Computed values

Compound & Theory & Remark & W-Cl distance in the transition state (breaking bond) [Å] & Cl-Si distance in the transition state (forming bond) [Å] & Magnitude of the transition state's imaginary frequency (rigid slab) [cm-1] & Net Bader charge on the adsorbate in the transition state [e] & Zero-point correction to the forward barrier [eV] \\
\hline
Si* + WCl$_5$* → SiCl* + WCl$_4$* on Si-terminated tetragonal WSi$_2$(112) & rev-vdW-DF2 & a lower path, on which other bonds change too, may exist; a reactant or product has no intact minimum & 3.08 & 2.25 & 126 & -1.26 & -0.01 \\